compound & system & method & remark & result \\
\hline
bare p(2×2) buckled-dimer (100) surface of silicon modified by adding 3.4 HF per square nanometer & recoil ejection of H from the surface, H recoil perpendicular to and away from the surface, site 0.08 Å below the outermost atom, 1 H–Si surface bond, cell area 1.18 nm², 0 K & r2SCAN molecular dynamics & not checked against measurements & estimated kinetic energy remaining in the outward motion of H once free of the surface, given a recoil of 3.698 eV 0.09 eV; estimated kinetic energy remaining in the outward motion of H once free of the surface, given a recoil of 5.192 eV 1.64 eV \\
reconstructed OH-terminated amorphous SiO$_2$ surface with 0.7 HCl/nm² added & recoil ejection of H from the surface, kick along the outward normal to the H atom and not to its ligands, which has 1 H-Cl bond to the surface or its ligands and lies 0.71 Å below the highest atom, 1.45 nm² cell at 0 K & r2SCAN molecular dynamics & not checked against measurements; a learned potential made the glass & estimated kinetic energy remaining in the outward motion of H once free of the surface, given a recoil of 6.091 eV 0.06 eV; estimated kinetic energy remaining in the outward motion of H once free of the surface, given a recoil of 6.912 eV 1.25 eV \\